DFT results

FeAs$_2$ (iron diarsenide) (Pnnm, No. 58) / DD-r2SCANH with spin-orbit coupling / excess of the least direct gap over the band gap by DD-r2SCANH: 0.24 eV
zinc orthosilicate-III (Pnma, No. 62) / DD-r2SCANH with spin-orbit coupling / excess of the least direct gap over the band gap by DD-r2SCANH: 0.00 eV
HfO$_2$ (hafnium(IV) oxide) (Pbcn, No. 60) / DD-r2SCANH with spin-orbit coupling / excess of the least direct gap over the band gap by DD-r2SCANH: 0.04 eV
clinopyroxene zinc metasilicate / DD-r2SCANH with spin-orbit coupling / excess of the least direct gap over the band gap by DD-r2SCANH: 0.15 eV
CuLi$_2$Sb (F$\bar{4}$3m, No. 216) / DD-r2SCANH with spin-orbit coupling / excess of the least direct gap over the band gap by DD-r2SCANH: 0.78 eV
Zn$_4$KP$_3$ (R$\bar{3}$m, No. 166) / DD-r2SCANH with spin-orbit coupling / excess of the least direct gap over the band gap by DD-r2SCANH: 0.28 eV
Mg2HgTe3 (Cc) / DD-r2SCANH with spin-orbit coupling / excess of the least direct gap over the band gap by DD-r2SCANH: 0.00 eV
PbZrO4 (P2/c) / DD-r2SCANH with spin-orbit coupling / excess of the least direct gap over the band gap by DD-r2SCANH: 0.17 eV
jeppeite (K2Ti6O13) (C2/m) / DD-r2SCANH / excess of the least direct gap over the band gap by DD-r2SCANH: 0.07 eV
CdMg$_3$Se$_4$ (P$\bar{4}$3m, No. 215) / DD-r2SCANH with spin-orbit coupling / excess of the least direct gap over the band gap by DD-r2SCANH: 0.00 eV
MgTe$_2$O$_5$ (Pbcn, No. 60) / DD-r2SCANH with spin-orbit coupling / excess of the least direct gap over the band gap by DD-r2SCANH: 0.00 eV
TeF6 (Pnma) / DD-r2SCANH with spin-orbit coupling / excess of the least direct gap over the band gap by DD-r2SCANH: 0.00 eV
Cd$_2$SrO$_3$ (Immm, No. 71) / DD-r2SCANH with spin-orbit coupling / excess of the least direct gap over the band gap by DD-r2SCANH: 0.71 eV
ZrPdSn (F-43m) / DD-r2SCANH with spin-orbit coupling / excess of the least direct gap over the band gap by DD-r2SCANH: 0.69 eV
defect chalcopyrite mercury gallium telluride / DD-r2SCANH with spin-orbit coupling / excess of the least direct gap over the band gap by DD-r2SCANH: 0.00 eV
Cu$_2$MgSnS$_4$ (copper magnesium tin sulfide) (I$\bar{4}$2m, No. 121) / DD-r2SCANH with spin-orbit coupling / excess of the least direct gap over the band gap by DD-r2SCANH: 0.00 eV